First-principles data

According to transition-state theory on HSE06-D3(BJ)//r2SCAN+rVV10 with a ωB97M-V cluster correction, the reaction O-SiH3* + MeOH → O-SiH2(OMe)* + H2 (co-reactant's ligand exchange; following O-H* + SiH3(NiPr2) → O-SiH3* + HNiPr2; the grafted Si is bonded to one O of the surface) on low-cristobalite SiO2(101) carrying 4.9 single (Q³) SiOH groups per 100 Å² (1.63 nm² cell) (remark: r2SCAN+rVV10 missed its lab check on barriers; a higher saddle may lie on the way) has a base-10 log of the elementary-step rate constant, in s⁻¹, from the adsorbed initial state at 300 °C of -2.6 and a base-10 log of the elementary-step rate constant, in s⁻¹, from the adsorbed initial state at 400 °C of -0.7. According to transition-state theory on HSE06-D3(BJ)//r2SCAN+rVV10 with a ωB97M-V cluster correction, the reaction Ta-N-H* + AlCl3 → Ta-N-AlCl2* + HCl (next cycle's ligand exchange; following N-H* + TaCl5 → N-TaCl4* + HCl and then N-TaCl4* + NH3 → N-TaCl3(NH2)* + HCl and then N-TaCl3(NH2)* + NH3 → N-TaCl2(NH2)2* + HCl and then N-TaCl2(NH2)2* + NH3 → N-TaCl(NH2)3* + HCl and then N-TaCl(NH2)3* + NH3 → N-Ta(NH2)4* + HCl; the grafted Ta is bonded to one NH of the surface) on β-Si3N4(0001) functionalized with 6.0 NH2 and 6.0 NH per square nanometer (1.50 nm² cell) (remark: r2SCAN+rVV10 missed its lab check on barriers; a higher saddle may lie on the way; a lower path may exist; the products lie above the transition state) has a log10 of the rate constant of crossing the barrier from an intermediate in s⁻¹, 100 °C of -6.4, a log10 of the rate constant of crossing the barrier from an intermediate in s⁻¹, 200 °C of -2.3, a log10 of the rate constant of crossing the barrier from an intermediate in s⁻¹, 300 °C of 0.3 and a log10 of the rate constant of crossing the barrier from an intermediate in s⁻¹, 400 °C of 2.2.